Calculated properties

hexagonal GaN, point defect Na_Ga, charge 0, spin 1, about Cs symmetry, nucleus: Ga with 4 N at 1.93 to 1.94 Å, 1.94 Å from the atom with the most spin, mean of 2 alike, the higher in isotropic coupling's size of 2 such / hybrid DFT (HSE06) (remark: the isotropic part lacks core polarization) / gallium-69 contact hyperfine constant: -52.0 MHz / b(⁶⁹Ga) (axial hf term, A∥ = a + 2b): 0.49 MHz